DFT results

We ran PBEsol on r2SCAN+rVV10 geometries on a cell of 16 ZnO formula units in the NaCl structure with 1 Be substituting for Zn (relaxed to zero stress, R3m symmetry, referred to the pseudocubic cell with a ≤ b ≤ c) (remark: not checked against measurements) and found that its mean Born effective charge Z*aa of Zn is 2.38 e, its mean Born effective charge Z*bb of Zn is 2.38 e, its average Born effective charge of Zn along the c axis is 2.38 e, its mean Born effective charge Z*aa of Be is 2.06 e, its mean Born effective charge Z*bb of Be is 2.06 e and its average Born effective charge of Be along the c axis is 2.06 e.